Simulation summary

Formula & Space group & Case & Functional & Result \\
\hline
Mg$_2$HgS$_3$ & P6$_3$mc & - & PBE0@PBE & theoretical E$_g$ 2.73 eV \\
Al$_3$AsSb$_2$ & I-4m2 & - & r2SCAN & D$_{calc}$ 4.063 g cm⁻³; ⟨d$_{NN}$⟩ 2.584 angstrom; lattice parameter a 4.256 angstrom; unit-cell parameter c 18.02 angstrom; ⟨d⟩ from the Al site to its 4 NNs 2.606 angstrom \\
SnHf$_2$S$_3$Se$_3$ & - & two-dimensional (2D) nanosheet & r2SCAN & harmonic average of the effective mass of holes over crystal directions 0.263 mₑ \\
CaMgAsI & Pmm2 & +3% biaxial strain in the (001) plane, other dimensions held & PBEsol & lowest zone-centre optic mode frequency (negative when imaginary) 47.04 cm^-1 \\